zinc hexafluorostannate in Pm, No. 6, -1% biaxial strain in the (100) plane / revPBE+D3 / electron band mass: 0.48 m_e
Sn$_2$OF$_2$ in C2/m, No. 12 / rev-vdW-DF2 / electron band mass: 0.66 m_e
BaZrO3 in I4/mcm, -1.5% uniaxial strain along [001], other dimensions held / r2SCAN / electron band mass: 0.51 m_e
ScBiAl2O6 in R3, +1.6% uniaxial strain along [0001] / LDA / electron band mass: 0.67 m_e
Cd$_2$ZnF$_6$ in Immm, No. 71 / PBEsol / electron band mass: 0.37 m_e
ordered In$_{0.5}$Ga$_{0.5}$S in R3m, No. 160 / PBE+D3(BJ) / electron band mass: 0.16 m_e
CdZn5O6 in P3m1, +1% biaxial strain in the (0001) plane / PBE (remark: doubtful: the gap is so narrow that the bands may be inverted) / electron band mass: 0.08 m_e
Y2TaNbO8 in C2 / PBEsol (remark: doubtful) / electron band mass: 2.62 m_e
K3SbO3 in I-43m / PBEsol / electron band mass: 1.94 m_e
Cs2TiCl6 in Fm-3m / PBE / electron band mass: 3.43 m_e
ordered In$_{0.5}$Al$_{0.5}$N in Pna2$_1$, No. 33 / LDA / electron band mass: 0.21 m_e
Ta2O5 in Cmmm / PBE (remark: doubtful) / electron band mass: 0.40 m_e
ordered Mg$_{0.25}$Zn$_{0.75}$O in Cm, No. 8, -1% uniaxial strain along [001] / PBEsol / electron band mass: 0.20 m_e
ordered Mg$_{0.5}$Cd$_{0.25}$Hg$_{0.25}$Te in Cm, No. 8 / PBE / electron band mass: 0.11 m_e
PbSrTi$_2$O$_6$ in Fm$\bar{3}$m, No. 225 / revPBE / electron band mass: 0.62 m_e
alpha-HFeO$_2$, +3% biaxial strain in the (010) plane, other dimensions held / PBE / electron band mass: 2.34 m_e
MgZnTe2 in P-4m2, +0.8% biaxial strain in the (110) plane / PBE+D3(BJ) / electron band mass: 0.12 m_e
CsPbIClBr in Pmmm, No. 47 / PBE / electron band mass: 0.19 m_e
ordered Ge$_{1.5}$Si$_{1.5}$N$_4$ in C2, No. 5 / PBE+D3(BJ) / electron band mass: 0.39 m_e
Ruddlesden–Popper Ca$_3$Mn$_2$O$_7$ in Cmc2$_1$, No. 36, +3% uniaxial strain along [001] / r2SCAN / electron band mass: 0.65 m_e
InGa3Al2P6 in R3, +1% uniaxial strain along [1-100], other dimensions held / PBEsol / electron band mass: 0.14 m_e
α-silicon nitride, +0.5% biaxial strain in the (0001) plane / GFN1-xTB (tight binding) / electron band mass: 0.83 m_e [experiment: Si3N4 (amorphous): electron mass 0.5 m_e (film, approximate value)]
Cs2PtI6 in Fm-3m, +2.4% biaxial strain in the (111) plane / r2SCAN / electron band mass: 0.45 m_e
ordered Sc$_{0.25}$Al$_{0.75}$N in P3m1, No. 156, at 8 GPa / TPSS / electron band mass: 0.92 m_e